Computed values

| formula | case | theory | remark | activation energy (Ea) relative to the adsorbed reactant state [eV] |
|---|---|---|---|---|
| CH3NCCH* dissociation to CH2NCCH* + H* at the (10-11) surface of ruthenium | - | optB88-vdW//rev-vdW-DF2 | the same calculation in rev-vdW-DF2 missed its lab check | 0.80 |
| ligand detachment step Ir(CH3C(O)CC(CH3)O)(CH3COCHCOCH3)* → Ir(CH3COCHCOCH3)* + CH3C(O)CC(CH3)O* on Ir(111) | acac: acetylacetonate | r2SCAN+rVV10//rev-vdW-DF2 | the same calculation in rev-vdW-DF2 missed its lab check | 0.96 |